First-principles data

TiPd2Zn3 (P4mm) / r²SCAN / d(log moment)/d(log volume): 1.19 / K: 138 GPa
La5ScMg2 (I4/mmm) / r²SCAN / d(log moment)/d(log volume): 6.95 / K: 31.5 GPa
Mg2Co3Cu (R-3m) / r²SCAN / d(log moment)/d(log volume): 0.92 / K: 110 GPa
La3CSb (P6_3/mmc) / r²SCAN+rVV10 / d(log moment)/d(log volume): 5.21 / K: 48.3 GPa
Mn7GaN2 (P4/mmm) / r²SCAN / d(log moment)/d(log volume): 0.72 / K: 121 GPa
Sc3MgC (Pm-3m) / r²SCAN / d(log moment)/d(log volume): -0.49 / K: 88.1 GPa
Sc4CoNi (C2/c) / r²SCAN / d(log moment)/d(log volume): 3.25 / K: 67.8 GPa
CuSF (P-1) / r²SCAN / d(log moment)/d(log volume): 1.43 / K: 67.4 GPa
V3Ni12Al (P-6m2) / r²SCAN / d(log moment)/d(log volume): 3.68 / K: 227 GPa
YScCr2Si2C (Cm) / r²SCAN / d(log moment)/d(log volume): 2.60 / K: 107 GPa
Ti6Ru7Al16 (Fm-3m) / r²SCAN / d(log moment)/d(log volume): 1.03 / K: 152 GPa
RhPd5Pt4 (C2/m) / r²SCAN / d(log moment)/d(log volume): 4.95 / K: 212 GPa